First-principles data

HISS run on interstitial H near the interface of SiO2 on Si0.5Ge0.5(001) strained to Si, 1.1 Å into the amorphous SiO2 from interface 2, bonded to 2 Si at charge +1, bonded to 1 Si at charge -1 (remark: one site in one model; its rebonding leaves an atom further out short of a bond; its depth differs with its charge; the same calculation in HSE06 missed its lab check) finished: transition level above valence band of Si0.5Ge0.5 (+1/0) = 0.35 eV, transition level above valence band of Si0.5Ge0.5 (0/-1) = 0.52 eV